First-principles data

BaCu2Ga [R-3m, #166] was studied in r2SCAN, where its mean Bader charge (Ba) equals 1.16 e, its mean Bader charge (Cu) equals -0.42 e and its mean Bader charge (Ga) equals -0.31 e.
Cu5Sn4 [P21/c] was studied in r2SCAN, where its mean Bader charge (Cu) equals -0.18 e and its mean Bader charge (Sn) equals 0.23 e.
InSi2Sr2 [Cmmm, #65] was studied in r2SCAN, where its absorption of a small sphere in water (400 to 700 nm) equals 18 μm²/μm³ and its absorption of a small sphere in water (700 to 1350 nm) equals 9.8 μm²/μm³.
Within r2SCAN, AlBC [P-6m2, #187] is found to have a states at the Fermi level of 0.11 per eV per atom.
Within HSE06, Sc4CON2 [I4/mmm] is found to have a calculated least direct gap of 0.21 eV, a calculated band gap with spin-orbit coupling of 0.21 eV and a calculated least direct gap with spin-orbit coupling of 0.21 eV.
Within r2SCAN, Ba3O9Tl2U [P-3m1, #164] is found to have a r2SCAN gap without the coupling of 1.54 eV.
Na3Pm2BiTe6 [C2/m] was studied in HSE06 (remark: 4f levels left out), where its calculated band gap equals 2.38 eV.
Within r2SCAN shifted to the HSE06 gap + spin-orbit coupling, BiGaSe3 [P2_1/m, #11] is found to have a calculated onset above band gap of 0.66 eV, an onset of direct absorption at 10 per μm of 1.73 eV, a direct absorption at 589 nm of 23 per μm and an efficiency of an ideal solar cell 0.5 μm thick by direct absorption of 14.5 %.